Simulation summary

ωB97M-V//ωB97X-D3(BJ) gives the reaction ZrOF⁺(g) → ZrF⁺(g) + O(g) (remark: not checked against measurements) a dissociation energy D_0 of 7.19 eV.
ωB97M-V//ωB97X-D3(BJ) gives formation of the H⁺ fragment ion from gaseous C2H3⁺ by neutral loss of C2H2 (parent molecule: vinyl radical) (remark: not checked against measurements) a dissociation energy D_0 of 6.53 eV.
ωB97M-V//ωB97X-D3(BJ) gives the dissociation of BF2Cl⁻ into BF2 and Cl⁻ in the gas phase (remark: not checked against measurements; the ion is at best metastable) a dissociation energy D_0 of 1.48 eV.
ωB97M-V//ωB97X-D3(BJ) gives the gas-phase dissociation GaH3(py)⁺ → GaH2(py)⁺ + H (py: pyridine) (remark: not checked against measurements) a dissociation energy D_0 of 0.07 eV.
ωB97M-V//ωB97X-D3(BJ) predicts that the gas-phase dissociation SiF(OMe)3⁺ → SiF(OMe)2⁺ + OCH3 (remark: not checked against measurements) has a dissociation energy D_0 of 2.10 eV.
ωB97M-V//ωB97X-D3(BJ) gives formation of the Cl⁺ fragment ion from gaseous WH2Cl3⁺ by neutral loss of WH2Cl2 (remark: not checked against measurements) a dissociation energy D_0 of 8.14 eV.
ωB97M-V//ωB97X-D3(BJ) predicts that the gas-phase dissociation ReO(NMe2)⁺ → Re(NMe2)⁺ + O (remark: not checked against measurements; a ground state's spin is unsure) has a dissociation energy D_0 of 6.22 eV.
ωB97M-V//ωB97X-D3(BJ) gives gas-phase fragmentation of the IrBr4⁻ anion to IrBr3⁻ and atomic bromine (remark: not checked against measurements; a ground state's spin is unsure) a dissociation energy D_0 of 2.68 eV.
ωB97M-V//ωB97X-D3(BJ) predicts that the gas-phase dissociation triaz⁻ → (CH3)2CHNNN⁻ + iPr (parent molecule: the neutral radical of the 1,3-diisopropyltriazenido ligand) (remark: not checked against measurements) has a dissociation energy D_0 of 2.48 eV.
ωB97M-V//ωB97X-D3(BJ) predicts that the gas-phase dissociation InEt2Cl⁻ → InEtCl + C2H5⁻ (remark: not checked against measurements) has a dissociation energy D_0 of 3.51 eV.
ωB97M-V//ωB97X-D3(BJ) gives the gas-phase dissociation GaMe2(StBu)⁺ → GaMe(StBu) + CH3⁺ (remark: not checked against measurements) a dissociation energy D_0 of 4.80 eV.
ωB97M-V//ωB97X-D3(BJ) predicts that the reaction SOF3⁺(g) → SOF2⁺(g) + F(g) (remark: not checked against measurements) has a dissociation energy D_0 of 4.41 eV.